Computed values

- triclinic In2TeSe (space group P1, no. 1): B1WC (remark: doubtful: it includes the strain energy of another functional's geometry) alloy formation enthalpy from the C2/m parent compounds InSe and InTe 6.048 meV atom⁻¹